DFT results

According to optB88-vdW//rev-vdW-DF2, cyclo[CCH2CH2CHCHCH2CH2CH] adsorbed on the (111) face of Ir carrying an N precoverage of 3.9 per nm² (1.03 nm² surface supercell) (remark: the same calculation in rev-vdW-DF2 missed its lab check on clean surfaces; the layer rearranges into a higher form than its reference, and a lower one may exist) has a ΔE_form (ref. CH4(g) and H2(g)) of 6.85 eV and a change in adsorption energy relative to the clean surface (positive = weaker binding) of 0.56 eV.